Task: estimate the LAK result for a Pb-on-Cr substitution (PbCr) in cubic Laves phase TaCr2 (site fraction 1/16).
Answer: average DOS within approximately ±0.4 eV of the Fermi level 0.757 states/eV per atom

Q: What does MACE-MPA-0 (machine-learned potential) give for Lu4SnGeTe2 in I-4 (remark: doubtful: the cell and its end members may not have kept one structure)?
A: The mixing enthalpy with respect to I-42d Lu2GeTe and I-42d Lu2SnTe is -3.275 meV per atom.

Q: What does r²SCAN give for SrGaSi in #187?
A: The a-axis lattice constant is 4.179 angstrom and the unit-cell parameter c is 4.735 angstrom.

Task: estimate the HSE result for a neutral Ca-site vacancy (VCa) in Ca2MgPt4Ge3 in #21 (vs. pure elements, 30 atoms/cell) (remark: doubtful: it includes the strain energy of another functional's geometry).
Answer: ΔEf 3.19 eV

Task: estimate the GGA-PBEsol result for ordered Al0.75In0.25S in #6.
Answer: mass density 3.200 g/cm3, average nearest-neighbor distance 2.335 angstrom, a-axis lattice constant 4.579 angstrom, unit-cell edge length b 3.681 angstrom, unit-cell parameter c 9.975 angstrom and β (conventional cell) 90.74 °

Q: What does r²SCAN give for a Ni-on-Al substitution (NiAl) in YGa4Al in #51 (site fraction 1/4)?
A: The average DOS within approximately ±0.4 eV of the Fermi level is 0.372 states/eV per atom.

Q: What does GGA-PBEsol give for the (100) facet of HfTi2C3 in #139 (9.4 Å thick layer)?
A: The surface energy is 3.73 J/m^2.

Q: What does r²SCAN give for ordered Mg0.4Cd0.4Hg0.2Te in #8?
A: The a-axis lattice constant is 7.974 angstrom, the unit-cell edge length b is 23.09 angstrom and the unit-cell parameter c is 4.624 angstrom.

Task: estimate the r²SCAN-L result for TiV3C2Ge2 in #156.
Answer: average DOS within approximately ±0.4 eV of the Fermi level 0.611 states/eV per atom

Task: estimate the r²SCAN result for MgYAlGe2 in #156.
Answer: V/N 21.8 Å3/atom

Q: What does vdW-DF2 give for BaCaSb in P4/nmm?
A: The V/N is 39.7 Å3/atom.

Q: What does PBE0 give for a neutral Na-site vacancy (VNa) (4-fold site) in Na2MgAlF7 in #74 (44-atom host supercell) (remark: doubtful: the run may have ended in a false, metastable or unconverged electronic or spin state)?
A: The calculated width of the largest electronic gap close to EF is 7.565 eV and the maximum local spin moment is 0.751 μ_B.

Q: What does HSE give for the (110) surface of Cs2TcBr6 in Fm-3m (11.1 Å film)?
A: The E_vac − EF is 5.77 eV.

Task: estimate the HSE result for the (100) facet of ZrNi2In5 in #139 (8.6 Å thick layer).
Answer: average DOS within approximately ±0.2 eV of the Fermi level 0.486 states/eV per atom

Q: What does r²SCAN give for MnAg3Pt5 in Imm2?
A: The net spin moment is 0.55 μB per atom.

Task: estimate the r²SCAN result for the (100) facet of SrSiAs2O8 in #12 (11.8 Å thick layer).
Answer: E_vac − EF 7.45 eV

Task: estimate the MACE-MPA-0 (machine-learned potential) result for the (100) facet of Sr2Cu2CoO2S2 in #139 (7.6 Å thick layer).
Answer: surface energy 0.63 J/m^2

Task: estimate the LDA result for BiIn3Se6 in #11 (remark: doubtful: it includes the strain energy of another functional's geometry).
Answer: formation energy per atom -0.43 eV per atom

Task: estimate the r²SCAN+SOC result for Sc2HfGa in #123.
Answer: average DOS within approximately ±0.2 eV of the Fermi level 0.885 states/eV per atom

Q: What does HSE give for the (110) surface of Sc4O in Cmce (11.2 Å film)?
A: The E_vac − EF is 2.80 eV.

Q: What does r²SCAN give for a Ta-on-Nb substitution (TaNb) in Ti2NbZn in #123 (site fraction 1/8)?
A: The substitutional energy is 0.15 eV.

Task: estimate the LDA result for a neutral Si-site vacancy (VSi) (site 4 of 11) in Ge4Si11C in #8 (32-atom host supercell).
Answer: average DOS within approximately ±0.4 eV of the Fermi level 0.171 states/eV per atom

Q: What does r²SCAN give for W2S3 in P21/m?
A: The mass density is 9.240 g/cm3, the average nearest-neighbor distance is 2.399 angstrom, the a-axis lattice constant is 6.128 angstrom, the unit-cell edge length b is 3.214 angstrom, the unit-cell parameter c is 8.681 angstrom and the β (conventional cell) is 102.8 °.

Q: What does HSEsol give for a (010)-oriented slab of Sr4RhAg (approximately 14 Å thick, indexed in the ordered unit cell, with La on the outermost Sr sites)?
A: The average DOS within approximately ±0.2 eV of the Fermi level is 0.712 states/eV per atom.

Task: estimate the HISS result for an Al-on-Mg substitution (Al_Mg) in MgV2O4 in #74 (site fraction 1/4).
Answer: net spin magnetisation per cell 17 μ_B and maximum local spin moment 1.862 μ_B

Q: What does rev-vdW-DF2 give for ordered Zr0.5Ti0.5Se3 in #2?
A: The V/N is 22.7 Å3/atom.

Task: estimate the GGA-PBEsol result for Sr4BiSbO in #63.
Answer: me* 0.19 m₀

Q: What does PET-MAD-S 1.6 (machine-learned potential) give for Cd substituting for In (site 1 of 2) in Pd12CuIn3 in P4/mmm (1 in 6)?
A: The substitutional energy is 0.73 eV.

Q: What does WC give for cadmium(II) oxide in #225?
A: The average DOS within approximately ±0.4 eV of the Fermi level is 0.273 states/eV per atom.

Task: estimate the GGA-PBEsol result for a (0001)-oriented slab of InSn3 (thickness ~11 Å, Al replacing the outermost In atoms).
Answer: E_vac − EF 4.22 eV

Q: What does r²SCAN give for an isolated sheet of VSCl in #12 (1L)?
A: The E_vac − E_CBM is 5.15 eV.

Task: estimate the r²SCAN+rVV10+SOC result for a neutral C-site vacancy (VC) in Ge5Si2C in #6 (vs. pure elements, 32 atoms/cell) (remark: doubtful: it includes the strain energy of another functional's geometry).
Answer: ΔEf -0.42 eV